compound	symmetry	case	functional	remark	result
the gas-phase ion-pair formation e⁻ + Nb(O)H2 → Nb(O)H⁺ + H⁻ + e⁻	-	-	ωB97M-V//ωB97X-D3(BJ)	not checked against measurements	thermodynamic energy threshold E_thr at 0 K 9.69 eV
the gas-phase ligand exchange WO2Cl2 + Si2H6 → WH(O)2Cl + SiH3SiH2Cl	-	-	CCSD(T)//ωB97X-D3(BJ)	not checked against measurements	ΔH_rxn at 298 K 43.3 kJ mol⁻¹
an O vacancy with added N near the interface of amorphous SiO2 on amorphous InGaZnO4 (model 2)	-	1.2 Å into the amorphous InGaZnO4 from interface 1	HSE06 hybrid DFT	one site in one model	spin-only total magnetic moment of the supercell, charge state -1 0.00 Bohr magnetons; minimum bond length at the N atom (N–Si bond), charge state -1 1.741 Å; net atomic charge on the N atom from IAO population analysis, charge state -1 -1.34 e
single-layer MoS2 with an amorphous HfO2 overlayer	-	O atom (bonded to 1 H at 0.96 Å and 2 Hf at 2.12 to 2.18 Å; 1.2 Å into the amorphous HfO2 from the interface) in a stack	r2SCAN ΔSCF on HSE06+D3(BJ) geometries	atoms' shifts narrowly missed their lab check; one small model of the interface	O 1s BE shift (reference: mean peak position inside the amorphous HfO2 film) 1.56 eV
gaseous GaMe(OSiMe3)	-	name: methyl(trimethylsiloxo)gallium	ωB97X-D3(BJ)	-	ZPE 4.108 eV
Ge(001)-(2×1):H surface, apart from the reacting sites	-	reaction PH2C(CH3)3(g) → PHC(CH3)3* + H* (dissociative adsorption) at the two atoms of one dimer (bare Ge and bare Ge), 2.56 nm² cell	r2SCAN+rVV10	-	change in activation energy on including ZPE, with the adsorbed state as the initial state -0.11 eV; zero-point vibrational contribution to the energy of the activated complex, relative to the separated reactants -0.07 eV; ΔE_ZPE of adsorption, prior to reaction 0.04 eV; zero-point vibrational contribution to the energy of reaction, with the separated reactants as the zero of energy and the product as the final state -0.01 eV
gaseous NiMe2⁻	-	doublet, anion of: dimethylnickel	ωB97X-D3(BJ)	-	distance between the central Ni atom and a coordinating C atom 1.989 Å; C–Ni–C angle 180 °
gaseous Fe(OH)(Me-amd)	-	name: (N,N'-dimethylacetamidinato)(hydroxo)iron	r2SCAN-D4//ωB97X-D3(BJ)	not checked against measurements	ionisation energy (vertical) 6.76 eV; adiabatic ionization potential 6.59 eV; adiabatic EA (anion rearranges during geometry optimization) 0.32 eV; vertical detachment energy of the isomerized anion 1.11 eV
amorphous Ga2O3	-	Ga atom (bonded to 4 O; 3.84 Å from the defect) at an O vacancy (charge +2; the missing O was bonded to 3 Ga; nearest metals Ga at 2.1 Å, Ga at 2.4 Å, Ga at 3.0 Å, Ga at 3.2 Å and Ga at 3.5 Å)	LAK on r2SCAN geometries	such values missed their lab check; a learned potential made the glass; the structure isn't a minimum in HSE06; includes a lasting rearrangement of the glass	⁷¹Ga quadrupolar coupling constant C_Q 33.3 MHz
PtSi	Pnma	unsupported nanowire of diameter 0.62 nm with its axis along [001], made, 12 atoms per repeat, as Pt6Si6	r2SCAN meta-GGA	this method missed its lab check on elements' work functions; partly reconstructed from the ideal cut; counted from a Fermi level inside its gap	Φ 4.80 eV
SiH3(NMe2) adsorbed on bare amorphous InGaZnO4	-	coverage 0.86 per nm², intact	r2SCAN+rVV10	one small patch, and a learned potential made the glass; at best metastable, as a reacted form is lower in r2SCAN+rVV10	shortest bond from adsorbate N to surface Zn 2.00 Å; shortest bond from adsorbate Si to surface O 1.80 Å; largest change in d(Si–N) from the free to the adsorbed molecule 0.216 Å; largest change in d(Si–H) from the free to the adsorbed molecule 0.132 Å; largest change in d(C–N) from the free to the adsorbed molecule 0.032 Å
amorphous ternary oxide containing indium and gallium in a mole ratio of 3 to 1	-	nearest metal to an H on metal at interstitial H (charge -1)	LAK ΔSCF on r2SCAN geometries	not checked against measurements; a learned potential made the glass; some sites aren't minima in HSE06; some sites include a lasting rearrangement of the glass; most sites probably have a lower form	site-to-site variation (1σ) in the In 3d core-level shift across the 13 sites where the atom in question is In 0.24 eV